Simulation summary

crystal  system  theory  average Ge–O(ligand) bond length [Å]  average Ge–OH bond length [Å]  no. of H-bonds donated to outer H₂O  n$_{HB}$ accepted from outer-shell waters
aqueous [Ge(H3SiO4)2(OH)2]  tetrahedral, singlet, ligand bound by 2 O, protonated at O ×6; ligand, in any protonation state: silicate  B3LYP-D4/C-PCM with 12 explicit outer waters  1.764  1.762  7  4